NbRu$_{3}$O$_{8}$ (space group Cmmm), V$_\text{Ru}^{0}$ (site 2 of 2), 24-atom cell, from the pure elements by r2SCAN meta-GGA (remark: doubtful: it includes the strain energy of another functional's geometry) -> formation energy E$_{f}$ 3.39 eV
ZrSnHf$_{2}$Si$_{4}$O$_{16}$ (space group Immm), V$_\text{Si}^{0}$ (site 2 of 2), 24-atom cell, from the pure elements by r²SCAN+rVV10 -> formation energy E$_{f}$ 13.31 eV